{"compound": "Ca₄AgZn₄", "space_group": "I4/mmm, #139", "method": "r2SCAN", "volume per atom [Å³ per atom]": 25}
{"compound": "ZnCoSe₂", "space_group": "P4̄m2, #115", "method": "r2SCAN", "volume per atom [Å³ per atom]": 22}
{"compound": "TiW₄C₅", "space_group": "R3̄m, #166", "method": "r2SCAN", "volume per atom [Å³ per atom]": 10}
{"compound": "Li₂ReN₃", "space_group": "Cmc2₁, #36", "method": "PBE", "volume per atom [Å³ per atom]": 13}
{"compound": "Tl2TiO3", "space_group": "Cmcm", "method": "PBE", "volume per atom [Å³ per atom]": 21}
{"compound": "Sr₈Fe₂As₂O₇", "space_group": "R3̄m, #166", "method": "r2SCAN", "volume per atom [Å³ per atom]": 18}
{"compound": "PbLu₂F₈", "space_group": "C2/m, #12", "method": "r2SCAN", "volume per atom [Å³ per atom]": 13}
{"compound": "Cs₁₁Ni₉O₂₀", "space_group": "P1, #1", "method": "r2SCAN", "volume per atom [Å³ per atom]": 23}